Computed values

[r²SCAN+rVV10] initially bare Si0.5Ge0.5(100), with buckled dimers (p(2×2)), after adsorbing 4.9 HF per nm², 1.23 nm² surface cell (remark: a rebuilt layer, which a real surface needn't reach; from a provisional projection; one random arrangement of the alloy): mean ICOHP of the intact back bonds to Ge, Si before the modification (surface Ge bonded to 1 H of the added atoms) = -4.79 eV, mean ICOHP of the intact back bonds to Ge, Si after the modification (surface Ge bonded to 1 H of the added atoms) = -5.22 eV
[B2GP-PLYP-D3(BJ)//ωB97X-D3(BJ)] gas-phase dissociative ionization e⁻ + SiMe(NMe2)2 → Si(NMe2)2⁺ + CH3 + 2 e⁻ (remark: not checked against measurements): thermochemical threshold Eth(0 K) = 9.09 eV
[r²SCAN-D4//ωB97X-D3(BJ)] dissociative (e, 2e) ionization of an isolated GaH3(PH3) molecule into free PH3 and the loosely bound complex GaH3⁺ (remark: not checked against measurements): thermochemical threshold Eth(0 K) = 10.72 eV
[r²SCAN+rVV10] shorted thin-film capacitor of wurtzite-structured AlN(0001) with Si-terminated CoSi2(001) as top and bottom electrodes, 8 cation layers in the film, CoSi2 (CaF2 prototype) strained to the film's in-plane lattice, sharp-interface monodomain model (remark: not checked against measurements; an electrode reconstructed): P⊥(mid-film)/P⊥(bulk) = 102 %
[rev-vdW-DF2] reaction Mo(N(CH3)2)4* + O* → Mo(CH3NCH2)(N(CH3)2)3* + OH* on Mo(110) precovered with 4.6 O per nm², surface cell area 1.75 nm² (remark: this method missed its lab check on clean surfaces' barriers; the clean surface's cell may differ in width): transition-state destabilisation relative to the clean surface, both energies referenced to the gas (positive = less stable) = 0.60 eV
[scalar-relativistic ωB97M-V] an isolated pair of neutral Ba and Os atoms, lowest electronic state found, classical scattering by the repulsive part of the potential, by centre-of-mass energy (remark: not checked against measurements): σMT(E = 100 eV) = 5.55 Å², σMT(E = 300 eV) = 3.77 Å², σMT(E = 1000 eV) = 2.22 Å², σMT(E = 3000 eV) = 1.25 Å²
[HSE06 hybrid DFT] quartz (O2Si) [P3221, trigonal], defect pair of an As atom occupying a Si lattice site and a P atom occupying a Si lattice site (AsSi–PSi), charge -1, spin 1/2, about C1 symmetry, nucleus: P with 4 O at 1.45 to 1.57 Å, part of the defect, 3.87 Å from the atom with the most spin (remark: this charge is never the stable one): Voronoi spin population of the atom = 0.004 electrons, PAW-sphere s spin population of the atom = 0.001 electrons, PAW-sphere p spin population of the atom = 0.002 electrons, integrated d spin density inside the atomic PAW sphere = 0.001 electrons
[rev-vdW-DF2] dissociation of adsorbed CH3NH2 into adsorbed CH2NH2 and H on Ni/Si-terminated NiSi(010) (b < a < c setting) (remark: not checked against measurements): reaction energy at infinite separation of the adsorbed species = -0.40 eV
[PBEsol on r²SCAN geometries] titanium nitride Ti2N [P42/mnm, tetragonal], vacancy-mediated migration of Au, on the Ti sublattice, in a pair with one Ti vacancy (remark: not checked against measurements; the host rearranges differently round the pair and the lone vacancy): impurity–vacancy binding energy (positive if attractive) = 1.53 eV
[r²SCAN+rVV10//rev-vdW-DF2] reaction Rh(acac)(cod)* → Rh(cyclo[CH2CH2CHCHCH2CHCHCH])(acac)* + H* on Rh(111) precovered with 0.6 acac per nm², 1.57 nm² cell, acac: acetylacetonate, cod: 1,5-cyclooctadiene (remark: the same calculation in rev-vdW-DF2 missed its lab check on clean surfaces' barriers; the slab's lower magnetic state isn't used): activation barrier relative to the adsorbed reactant = 0.72 eV, transition-state energy relative to the gas-phase reactant = -2.62 eV, transition-state destabilisation relative to the clean surface, both energies referenced to the gas (positive = less stable) = 0.04 eV
[HSE06-D3(BJ)//r²SCAN+rVV10] a-Al2O3 with a surface OH coverage of 7.2 per nm², inhibitor layer of ethanol (bound by EtOH + OH* → C2H5O* + H2O), 1.11 nm² supercell (remark: r2SCAN+rVV10 missed its lab check on layers' densities and losses; one patch of a glass that a learned potential made; the slab has a lower form): ΔE_rxn per added molecule, 0 → 0.9 nm⁻² = -0.25 eV, ΔE_rxn per added molecule, 0.9 → 1.8 nm⁻² = -0.18 eV, ΔE_rxn per added molecule, 1.8 → 2.7 nm⁻² = -0.17 eV, ΔE_rxn per added molecule, 2.7 → 3.6 nm⁻² = -0.17 eV, ΔE_rxn per added molecule, 3.6 → 4.5 nm⁻² = 0.01 eV, ΔE_rxn per added molecule, 4.5 → 5.4 nm⁻² = 0.18 eV
[rev-vdW-DF2 on r²SCAN+rVV10 geometries] one bismuth atom on an unsupported 1H-WS2 monolayer with two neighbouring columns of sulfur removed (remark: the same calculation in r2SCAN+rVV10 missed its lab check): ETS (through-sheet penetration, free atom = 0) = 1.86 eV, transition-state energy of through-layer migration, adatom on the pristine layer as reference = 2.19 eV
[ωB97M-V//ωB97X-D3(BJ)] gaseous Rh(EtCp)(CO), name: carbonyl(ethylcyclopentadienyl)rhodium (remark: a ground state's spin is unsure): singlet–triplet splitting ΔEST (triplet minus singlet, no ZPE) = 0.13 eV
[r2SCAN meta-GGA] hydrogen interstitial (H_i) in a-In-Ga-Zn-O with In:Ga:Zn = 5:1:6, q = -1, hydroxyl, d(O–In) = 2.23, 2.34 Å, d(O–Zn) = 2.29 Å, d(H···O) = 1.93 Å to the next O (remark: a learned potential made the glass; this method's wavenumbers just missed their lab check): harmonic O-H stretching frequency = 3446 1/cm, d_O-H = 0.981 Å, q_Bader(H) = 0.60 e
[HSE06-D3//r²SCAN+rVV10] WCl5 on a hydroxylated hexagonal La2O3(0001) slab with 10.0 surface OH per nm², molecularly adsorbed at 0.83 per nm² (remark: not checked against measurements; one of several forms of this termination; the surface is metastable, as it has a lower form; a bond of the surface opens): E_slab+ads − E_slab − E_ads,free = -5.00 eV
[transition-state theory on optB88-vdW//r²SCAN+rVV10] bare Ru(0001), reaction HfI4 → HfI3* + I* at a full inhibitor layer of pyridine (bound by pyridine → pyridine*; 2.5 per nm²), 1.57 nm² cell, gas at 10 Pa (remark: not checked against measurements; from a constrained structure, not a true saddle; the inhibitors move aside, over an unknown barrier; with estimated vibrations): log10(k_rev/s⁻¹) at 250 °C = 11.9, log10 of the one-way (forward) rate per site in s⁻¹ at 250 °C, with no reverse reaction = 3.9
[PBE0-D3(BJ)//ωB97X-D3(BJ)] gaseous RhCp(OH2), name: aqua(cyclopentadienyl)rhodium (remark: not checked against measurements): vertical ionization energy = 6.15 eV, AIE = 5.82 eV, VEA = 0.24 eV, adiabatic electron affinity (anion is a weakly bound complex of fragments) = 0.49 eV, vertical detachment energy of the anion (weakly bound fragments) = 1.01 eV
[PBEsol (partly with r²SCAN force constants) + T-matrix and Boltzmann transport] ZnInGaO4 [R3m], Pt on In's site, ordered model, charge +1, no free-carrier scattering, 1e20 defects/cm³, averaged over directions (remark: the same calculation in r2SCAN missed its lab check on dopants that give free carriers; the defect's scattering is probably a little low; the real, disordered material conducts heat much less well): lattice thermal conductivity at 300 K with a boundary scattering length of 20 nm = 5.09 W m⁻¹ K⁻¹, lattice thermal conductivity at 300 K with a boundary scattering length of 100 nm = 8.87 W m⁻¹ K⁻¹, lattice thermal conductivity at 300 K with a boundary scattering length of 1000 nm = 15.0 W m⁻¹ K⁻¹
[r2SCAN meta-GGA] interstitial N at the coincidence interface of Al3Sc(111) with O-terminated α-quartz SiO2(0001), one solute atom per 0.87 nm², matched at 3:4 surface cells, rotated by 30°, SiO2 strained by 1.7% and 1.7% (remark: not checked against measurements; an idealized interface, with no sites tried inside the SiO2; the partner has distorted; a lower structure may exist; the conductor would break within itself first; the fracture surfaces are metastable; the bare oxygen-rich face may have a lower form): E_seg,FS (interstitial site in bulk Al3Sc, solute on the Al3Sc fracture surface, negative if favourable) = -1.14 eV
[RPBE-D3(0) on r²SCAN+rVV10 geometries] one Cl atom on free-standing graphene with a single C vacancy (remark: r2SCAN+rVV10 missed the one such barrier measured; partly strain, at r2SCAN+rVV10's lattice constant): relative energy ΔE at the permeation TS (vs. free atom) = 1.44 eV, energy relative to ½ Cl2 (at the transition state for passing through) = 2.74 eV
[PBE0-D3(BJ)//ωB97X-D3(BJ)] the gas-phase dissociative ionization e⁻ + SeO2Cl → SeO2⁺ + Cl + 2 e⁻ (remark: not checked against measurements): thermochemical threshold Eth(0 K) = 12.38 eV
[r²SCAN+rVV10] substrate-free HfO2 film with a thickness of 2 cation layers, cut parallel to the (001) plane of the polar Pca21 crystal, polar c axis, 2 O replaced by 2 F apiece on each surface per 26 Å² cell, faces labeled by the as-cut polarization (remark: not checked against measurements; the film left that phase as it relaxed, and what it became depends on the search): mean bond length of fluorine with 2 cation neighbours on the positively polarised face = 2.10 Å, avg. Bader charge of F (CN = 2, +P surface) = -0.74 e, mean bond length of oxygen with 3 cation neighbours on the positively polarised face = 2.06 Å, avg. Bader charge of O (CN = 3, +P surface) = -1.28 e
[HSE06 + Boltzmann transport with a constant mean free path] Heusler Ag2InLi, r2SCAN lattice parameters and atomic positions (remark: the same calculation in r2SCAN missed its lab check): effective carrier density derived from the magnitude of the averaged Hall coefficient at 295 K = 9.63 ×10²² cm⁻³, μ_Hall/ℓ (T = 295 K, MFP ℓ in nm) = 0.684 cm²/(V s)
[a collision-limit estimate on ωB97M(2)//PBE0-D3(BJ) with Lindemann falloff] gas-phase reaction RhF4 → RhF3 + F (remark: not checked against measurements): log10 of an upper bound on the rate constant in s⁻¹ at 300 °C, in 100 Pa of N2 = -9.4
[ωB97X-D3(BJ)] gaseous GeH2(NMe3)⁻, doublet, in loosely held pieces, anion of: dihydrido(trimethylamine)germanium: zero-point vibrational energy = 3.599 eV
[r2SCAN meta-GGA] antiperovskite AlCSc3 [Pm-3m, cubic]: unit cell dimension a = 4.502 Å [lab value: a = 4.48 Å (perovskite)]
[transition-state theory on HSE06-D3(BJ)//r²SCAN+rVV10 with a ωB97M-V cluster correction] silicon (001)-2x1 passivated with hydrogen except at the sites involved, reaction GeH3C4H9(g) → GeH2C4H9* + H* (dissociative adsorption) at the two atoms of one dimer (bare Si and bare Si), 2.36 nm² supercell (remark: r2SCAN+rVV10 missed its lab check on barriers): log10 of the rate constant (s⁻¹) for reaction from the adsorbed state at 400 °C = 9.9, log10 of the rate constant (s⁻¹) for reaction from the adsorbed state at 600 °C = 10.4, log10 of the rate constant (s⁻¹) for reaction from the adsorbed state at 800 °C = 10.8, log10 of the rate constant (s⁻¹) for reaction from the adsorbed state at 1000 °C = 11.0
[r²SCAN+rVV10//rev-vdW-DF2] MoF2(ads) on Mo5Si3(110) with Si termination (remark: the same calculation in rev-vdW-DF2 missed its lab check): formation energy, ΔE_form, using solid Mo, HF gas and H2 gas as references = -1.28 eV
[r²SCAN-D4//ωB97X-D3(BJ)] gas-phase ion-pair formation e⁻ + Zn(OtBu)2 → Zn(OtBu)⁻ + OtBu⁺ (rearranged) + e⁻ (remark: not checked against measurements): thermochemical threshold Eth(0 K) = 7.86 eV
[HSE06 + Boltzmann transport with a constant mean free path] Hf6CoBi2 [P-62m], r2SCAN structure (remark: not checked against measurements): [ρ(B) − ρ(0)]/ρ(0) (orbital, B ⊥ J, mean of three axes, Bλ = 100 T nm) = 0.66 %, [ρ(B) − ρ(0)]/ρ(0) (orbital, B ⊥ J, mean of three axes, Bλ = 1000 T nm) = 26 %, longitudinal orbital MR (three-axis average, field × mean free path = 100 T nm) = 0.42 %, longitudinal orbital MR (three-axis average, field × mean free path = 1000 T nm) = 19 %
[r²SCAN-D4/SMD//B3LYP-D4] aqueous cleavage of the Si-N bond of Si(OPO(OH)2)(OH)2-NHSiH3 (a cluster model of nitride in phosphoric acid) by F⁻, 3 additional explicit H₂O, etchant at 1 mol L⁻¹, associative reaction path (remark: this method missed its lab check): relative free energy of the product complex (PC) at 25 °C, with the sum of the isolated reactants set to zero = -85.8 kJ/mol
[HSE06 + Boltzmann transport with a constant mean free path] scandium copper germanide ScCuGe [P-62m, hexagonal], r2SCAN lattice parameters and atomic positions (remark: not checked against measurements): [ρ(B) − ρ(0)]/ρ(0) (orbital, B ⊥ J, mean of three axes, Bλ = 100 T nm) = 1.1 %, [ρ(B) − ρ(0)]/ρ(0) (orbital, B ⊥ J, mean of three axes, Bλ = 1000 T nm) = 70 %, longitudinal orbital MR (three-axis average, field × mean free path = 100 T nm) = 0.32 %, longitudinal orbital MR (three-axis average, field × mean free path = 1000 T nm) = 10 %